When the Lu_Mg defect (6-fold site) in magnesium niobium oxide Mg₃Nb₆O₁₁ [P-3m1] (1-in-6 replacement) is calculated with MACE-MPA-0 (machine-learned potential), the substitutional energy is -1.3 eV.
We ran DFT (PBEsol) on NbRhPtZn [I-4m2] and found that its DOS near EF (about ±0.4 eV) is 0.477 states/eV per atom.
When intermetallic BaYPt₂(110) surface [P4/mmm] (film 5.0 angstroms in thickness) is calculated with DFT-LDA, the computed E_gap is 0.0 eV.
When Cu substituting for Sn in ilmenite-type ZnSnO3 [R-3] (1 in 8) is calculated with r2SCAN+rVV10, the substitutional energy is 5.2 eV.
We ran optB86b-vdW on ordered Si₀.₅Ge₀.₂₅Sn₀.₂₅(100) surface [Fmm2] (H-passivated thin film, t = 12.1 Å) and found that its ionisation energy is 4.6 eV.
When the Sc_Ga⁰ defect in intermetallic Sc₄Ru₂GaSn [R-3m] (periodic cell with 32 atoms) is calculated with r2SCAN meta-GGA, the mean radial shift ⟨Δr⟩ of the defect's first neighbours (negative if inward) is 0.075 Å and the maximum host-atom displacement Δr_max is 0.076 Å.
When the v_Ru⁰ defect in intermetallic RuRhCo [I4mm] (periodic cell with 27 atoms) is calculated with PBEsol+DMFT, the long-time d-shell moment in the paramagnet (maximum over sites) is 0.812 μ_B and the largest instantaneous d-shell magnetic moment is 1.692 μ_B.
We ran r2SCAN+SOC on SrHN(110) surface [I4mm] (film 15.9 angstroms in thickness) and found that its electron affinity is 1.0 eV.